DFT results

a learned potential, harmonic, on a structure that the potential relaxed and DFT didn't gives CaCd₃Zn₂ [P6/mmm, #191] (element: Ca) a wavenumber of the lowest-lying q = 0 optical phonon computed with an ML potential (negative for an unstable mode) of 28 1/cm, a ML-potential frequency of the top Gamma-point phonon excluding the LO shift of 197 1/cm, a lowest vibrational wavenumber among modes that double the unit cell (machine-learned force field, negative when imaginary) of -21 1/cm, a largest imaginary phonon frequency from a machine-learning potential (given as negative, 0 if none) of -21 1/cm and a maximum phonon frequency (machine-learning potential) of 223 1/cm. r2SCAN gives HfBeC [P63/mmc] an incompressibility of 225 GPa. r2SCAN predicts that ScTaO₄ [I4₁/a, #88] has a mass per unit volume of 7.38 g/cc, an energy above the convex hull of competing phases of 63 meV per atom and a cohesive energy per atom of 7.28 eV per atom. PBEsol predicts that LiSr₂AlSi₂ [Ibam, #72] has an atomic volume of 23.1 A^3/atom. r2SCAN+rVV10 gives Mg₂As₂Te₂Se₃ [P3̄m1, #164] a magnetic moment per atom of 0.00 μB per atom. r2SCAN gives Ti₄Pd [I4/mmm, #139] a formation energy of -0.23 eV per atom. r2SCAN gives Zn₂SnSiAs₄ [I4̄, #82] a magnetic moment per atom of 0.00 μB per atom. r2SCAN predicts that LiVO3 [R3c] has an electronic part of the relative permittivity (εel) of 5.46, a wavenumber of the lowest optical phonon at the Γ point of 184 1/cm and a frequency of the highest optical mode at the Γ point (LO–TO splitting included) of 930 1/cm. r2SCAN+rVV10 predicts that KLuPt2 [R-3m] has an incompressibility of 31 GPa. r2SCAN predicts that MgP₂ [I4₁22, #98] has a modulus of rigidity (G) of 25 GPa and a Young's modulus of elasticity of 63 GPa. r2SCAN predicts that K₂Se₅ [C2/m, #12] has a magnetic moment per atom of 0.00 μB per atom. HSE06 predicts that GaAl₂As₃ [Cmc2₁, #36] has a formation energy of -0.55 eV per atom.